Simulation summary

Within DFT (r2SCAN), Be2Ac2SiO7 in No. 113 is found to have a minimum Be–O interatomic distance of 1.57 Å, a minimum Si–O interatomic distance of 1.65 Å and a minimum Ac–O interatomic distance of 2.43 Å.

Ba4In6O13 in Iba2 was studied in DFT (r2SCAN), where its bulk modulus B equals 114 GPa.